Simulation summary

crystal; space group; system; theory; remark; result
molybdenum disilicide; I4/mmm, No. 139; S bound to the Mo vacancy, S next to 5 Si; PBEsol on rescaled r2SCAN geometries; not checked against measurements; "binding energy of interstitial S to the vacancy (positive if they attract, without zero-point energy) 4.78 eV; binding energy of interstitial S to the vacancy (positive if they attract, with zero-point energy from r2SCAN) 4.80 eV"
structurally distorted (100)-oriented cubic TaN with a bare surface; -; "surface Ta atom (bonded to 5 N, and to N of the adsorbate; 0.7 Å below the adsorbate-free surface's top heavy atom) beside intact adsorbed trisilylamine, coverage 0.65 per nm²"; r2SCAN on r2SCAN+rVV10 geometries; "the thin slab distorts; the surface is metastable, as it has a lower form; at best metastable, as a reacted form is lower; a bond of the surface opens"; "Bader charge of Ta (ground state) 1.67 e; Bader charge of Ta (with the core hole, counting its charge) 1.16 e"
H-terminated Si(110) (one H per surface Si atom); -; ordered monolayer of the alkene C6H12 (Si-H* + R-CH=CH2 → Si-CH2CH2R*, R = butyl), 4.79 molecules per nm², 2 per cell; BEEF-vdW on rev-vdW-DF2 geometries; not checked against measurements; reaction energy per molecule (from the uncoated surface and the gas, negative if favourable) -1.38 eV
O vacancy in amorphous In–Mg–O with a cation ratio In:Mg of 5:1; -; mean over 11 sites with 3 In + 1 Mg around the O site; HSE06; "a learned potential made the glass; probably too shallow; leaves out levels buried in the valence band; some of its traps are shallow in r2SCAN, and may ionise in a larger cell"; filled Kohn-Sham defect level relative to the conduction band minimum (charge 0) -0.66 eV
monoclinic gallium oxide; -; complex formed by a Be substitutional on Ga and a Cl substitutional on O, charge +2, on the O site with 3 Ga at 1.84 to 1.94 Å and the Ga site with 4 O at 1.84 to 1.87 Å, atom: O with 1 Cl at 1.69 Å and 2 Ga at 1.99 to 2.20 Å, 1.7 Å from the defect; r2SCAN; the ground state's spin is unsure; Bader charge of O (ground state) -0.86 e
CrF3(01-12) at its fivefold site; -; reaction Cr(CH3)2* + F* + Al(CH3)3(g) → Cr(CH3)3* + AlF(CH3)2(g) at a top Cr atom (originally bonded to 5 F), 1.27 nm² cell; HSE06-D3(BJ)//r2SCAN+rVV10; "not checked against measurements; a state may be metastable; includes a rearrangement of the surface"; reaction energy of the ligand's uptake 1.48 eV
an O vacancy near the interface of nitrided SiO2 on the polar faces of 4H-SiC; -; 2.1 Å into the amorphous SiO2 from interface 1, the Si face, (0001), of 4H-SiC against nitrided SiO2, total charge +1, reaction: Si-H-Si → Si-Si + H on a nearby anion; r2SCAN; "one path at one site in one model; not checked against measurements"; "forward barrier 2.62 eV; reverse barrier 1.11 eV; reaction energy (final less initial state) 1.51 eV"
fluorine substituting for oxygen in amorphous gallium zinc oxide with Ga:Zn = 5:1; -; mean over sites; HISS + transition-state theory with r2SCAN prefactors; "a learned potential made the glass; not checked against measurements; a lower hop is often missed; one hop doesn't show how mobile it is"; "log10 of the lowest-barrier hop's rate per second (charge +1, F moves to another place, at 100 °C) -4.9; log10 of the lowest-barrier hop's rate per second (charge +1, F moves to another place, at 250 °C) 0.3; log10 of the lowest-barrier hop's rate per second (charge +1, F moves to another place, at 400 °C) 3.2"
monoclinic hafnium oxide; -; complex formed by an Y substitutional on Hf and an interstitial Li atom, charge -1, spin 1/2, about C1 symmetry, nucleus: Hf with 7 O at 2.05 to 2.23 Å, 3.31 Å from the atom with the most spin; DD-PBE0 on HSE06 geometries; this charge is never the stable one; net spin on the atom (in its Voronoi cell) 0.030 electrons
hexagonal lanthanum oxide; P-3m1, No. 164; complex formed by a Hf substitutional on La and a native O interstitial, in its lowest form at each charge; HSEsol; not checked against measurements; "relaxation volume (charge +1, Fermi level at the valence band top) 3.3 Å³; relaxation volume (charge +1, Fermi level at the conduction band bottom) 3.4 Å³; slope of the formation energy with tensile biaxial strain in the (001) plane (charge +1, Fermi level at the valence band top) 53 meV/%; slope of the formation energy with tensile strain under uniaxial stress along [100] (charge +1, Fermi level at the valence band top, minimum over orientations) -31 meV/%; slope of the formation energy with tensile strain under uniaxial stress along [100] (charge +1, Fermi level at the valence band top, maximum over orientations) 68 meV/%"
B1 SrO with 2 substitutional Mg on the Sr sublattice per 16-formula-unit supercell; -; one quasi-random cell, stress-free, space group Cm, pseudocubic axes a ≤ b ≤ c, single domain at 0 K and fixed strain; PBEsol; "the same calculation in r2SCAN+rVV10 missed its lab check; a very soft mode makes the permittivity uncertain along one axis; the cell is polar, so this may be a frozen ferroelectric's response"; "mean static permittivity 35.4; static permittivity along a 67.1; static permittivity along b 19.5; static permittivity along c 19.5"
aqueous-phase [V(H2PO4)(H2O)5]2+; -; "octahedral, triplet, ligand bound by 1 phosphoryl O, protonated at phosphoryl O ×2; ligand, in any protonation state: phosphate"; B3LYP-D4/C-PCM with no outer waters; -; highest harmonic wavenumber 3803 cm-1
beta-silicon nitride; -; complex formed by a P substitutional on Si and a Ti substitutional on Si, charge 0, spin 1/2, about C1 symmetry, nucleus: P with 4 N at 1.58 to 1.67 Å, part of the defect, 3.01 Å from the atom with the most spin; r2SCAN on HSE06 geometries; the isotropic part lacks core polarization; "isotropic ³¹P hyperfine coupling a 162 MHz; axial ³¹P hyperfine coupling b (A∥ = a + 2b) 6.36 MHz"
clean bixbyite Y2O3(111) surface; -; "etch step *OH + *OH → *O + H2O(g) (H2O forming from OH and a neighbouring OH; once the site has reacted with 2 HCl), 1.94 nm² cell"; RPBE//r2SCAN+rVV10; "not checked against measurements; the initial surface may have a lower form"; "reaction energy (to the separated products) 2.71 eV; reaction energy (to the adsorbed products, before desorption) 1.90 eV"
amorphous In-Ga-Zn-O (In:Ga:Zn = 1:2:1); -; "O atom (bonded to 1 In, 1 Ga and 1 Zn; 3.73 Å from the defect) at an O vacancy (charge +2; the missing O was bonded to 1 In, 1 Ga and 2 Zn; nearest metals Ga at 2.5 Å, In at 2.6 Å, Zn at 2.6 Å, Zn at 3.4 Å and Ga at 3.5 Å)"; r2SCAN; "not checked against measurements; a learned potential made the glass; without the cell's charged background, about 0.2 eV higher per unit of positive charge; with the core hole its sign may differ"; "initial-state O 1s binding-energy shift (relative to its element's mean in the defect-free film) 0.72 eV; initial-state O 1s binding-energy shift (relative to the same atom without the defect) 0.63 eV"
Ir(111): BH2OC(CF3)(CHC(CF3)(O))* -> BHOC(CF3)(CHC(CF3)(O))* + H*; -; -; harmonic transition-state theory on rev-vdW-DF2; "this method missed its lab check on barriers; a bond is so stretched that an adsorbate may be little more than its pieces; a lower, chelated state may have been missed; the path may not begin at the reactant's pose; no saddle was found on the path"; "log10 of the forward rate constant in s⁻¹ (200 °C) 12.9; log10 of the forward rate constant in s⁻¹ (300 °C) 13.0; log10 of the forward rate constant in s⁻¹ (400 °C) 13.1"